DFT results

Task: estimate the MS-PBEl result for ordered K₀.₅Li₀.₅CuBr₂ in I222.
Answer: energy of formation -1.0 eV/atom

Task: estimate the GGA-PBEsol result for Al6As5Sb in Pmm2.
Answer: energy of formation -0.4 eV/atom

Q: What does r²SCAN give for HfAl₂Si in I4̄m2?
A: The energy of formation is -0.4 eV/atom.

Task: estimate the MACE-MPA-0+D3(BJ) (machine-learned potential) result for Na2Pt in Fm-3m.
Answer: energy of formation 0.2 eV/atom